Computed values

Os3RuSe8 (space group R-3, No. 148) | r2SCAN | Hill shear modulus: 114.1 GPa | E_Hill: 278.8 GPa | frequency of the highest optical mode at Γ in the computed cell: 271.0 1/cm | ΔH_mix relative to RuSe2 (Pa-3) and OsSe2 (Pa-3): -0.909 meV/atom | Poisson's ratio ν_H in the Hill approximation: 0.222 | polycrystalline longitudinal sound velocity: 5.612 km/s
ScPtCuZn (space group F-43m, No. 216) | MACE-MPA-0 (machine-learned potential) | Hill shear modulus: 17.41 GPa | E_Hill: 49.68 GPa | elastic tensor component C11: 167.4 GPa | elastic tensor component C12: 59.78 GPa | elastic tensor component C13: 112.7 GPa | elastic tensor component C33: 114.8 GPa
HfTaNbC3 (space group I4mm) | SevenNet-l3i5 (machine-learned potential) | Hill shear modulus: 164.1 GPa | E_Hill: 411.7 GPa | elastic tensor component C11: 491.3 GPa | elastic tensor component C12: 235.1 GPa | elastic tensor component C13: 114.5 GPa | elastic tensor component C33: 599.7 GPa
ordered Zr0.5Ti0.25Hf0.25O2 (space group Imm2, No. 44) | PBEsol | Hill shear modulus: 98.19 GPa | E_Hill: 255.9 GPa | Poisson's ratio ν_H in the Hill approximation: 0.303 | polycrystalline longitudinal sound velocity: 7.503 km/s | polycrystalline transverse sound velocity: 3.988 km/s
ordered AlI0.5Br0.5 (space group C2/m, No. 12) | PET-OMat-S+D3(BJ) (machine-learned potential) | Hill shear modulus: 6.91 GPa | E_Hill: 17.82 GPa | Poisson's ratio ν_H in the Hill approximation: 0.290
BeZnGe2As4 (space group I-42m, No. 121) | PET-OMat-S (machine-learned potential) | Hill shear modulus: 42.73 GPa | E_Hill: 104.5 GPa | elastic tensor component C11: 106.3 GPa | elastic tensor component C12: 40.35 GPa | elastic tensor component C13: 43.96 GPa | elastic tensor component C33: 96.45 GPa
RbLi2AsBr6 (space group R-3, No. 148) | PET-OMat-S (machine-learned potential) | Hill shear modulus: 6.06 GPa | E_Hill: 15.51 GPa | elastic tensor component C11: 27.67 GPa | elastic tensor component C12: 8.82 GPa | elastic tensor component C13: 5.07 GPa | elastic tensor component C33: 16.74 GPa
ordered W0.4Mo0.6N (space group P-6m2, No. 187) | PET-MAD-S 1.6 (machine-learned potential) | Hill shear modulus: 109.1 GPa | E_Hill: 291.6 GPa | elastic tensor component C11: 468.5 GPa | elastic tensor component C12: 188.3 GPa | elastic tensor component C13: 201.7 GPa | elastic tensor component C33: 567.2 GPa